Simulation summary

| Compound | Space group | System | Theory | Total magnetic moment per atom [Bohr magnetons per atom] | experiment |
|---|---|---|---|---|---|
| pyrite CoS₂ | - | - | DFT-PBEsol | 0.3 | saturation moment per atom = 0.27 μB (pyrite, given as unpaired electrons per Co, saturation magnetization) |
| NbV₃O₈ | Cmmm, no. 65 | [001], [010] shear strain component = +3.38% | DFT-PBEsol | 0.3 | - |